First-principles data

r2SCAN ΔSCF on r2SCAN+rVV10 geometries gives a Co atom (in C4CoO4; bonded to 4 C, and to Si of the surface; Co-C 1.76 to 1.83 Å, Co-surface Si 2.46 Å) of reacted Co2(CO)8 (split into 2 × C4CoO4 (on Co and Si)) on clean CoSi2(111) surface with Si–Co–Si trilayer termination (at a coverage of 0.91/nm²) (remark: its lab check passed, but had no case like this; other products may be lower; less sure for a transition metal in a compound) an EB(Co 2p3/2) − EB(substrate Co 2p3/2) of 1.69 eV, an initial-state Co 2p3/2 chemical shift referenced to the substrate signal of 1.69 eV and a Co 2p3/2 final-state shift vs. the substrate line of 0.00 eV.
r2SCAN ΔSCF on r2SCAN+rVV10 geometries gives a surface Co atom (bonded to 9 Co, and to O of the adsorbate; 0.1 Å above the adsorbate-free surface's top heavy atom; one of 2 alike) beside intact adsorbed MeCHO on bare Co(0001) (coverage 1.19 per nm²) (remark: about the mean of a spin-split line) an EB(Co 2p3/2) − EB(substrate Co 2p3/2) of -0.10 eV, an initial-state Co 2p3/2 chemical shift referenced to the substrate signal of -0.11 eV and a Co 2p3/2 final-state shift vs. the substrate line of 0.01 eV.